## monoclinic zirconium(IV) oxide, ($\mathrm{F_{O}}$–$\mathrm{Ga_{Zr}}$) defect complex, charge +1, spin 1/2, on the O site with 3 Zr at a mean 2.09 Å, about C1 symmetry, nucleus: Zr with 7 O at 2.03 to 2.30 Å, 2.3 Å from the atom with the most spin
DD-PBE0 on HSE06 geometries results
remark: a lower, rearranged state exists; the isotropic part is numerically unsure by about 3 MHz; the isotropic part lacks core polarization
⁹¹Zr isotropic hyperfine coupling constant: 7.58 MHz